| Compound | Symmetry | Case | Method | Result |
|---|---|---|---|---|
| HfMoC | Pnma | neutral Hf interstitial (Hf_i), 24 atoms/cell | GGA-PBE | maximum host-atom displacement 0.709 Å |
| Mg4Ni3 | C2/m | (001) surface, 16.0 Å film | r2SCAN meta-GGA | surface energy 1.20 J/m² |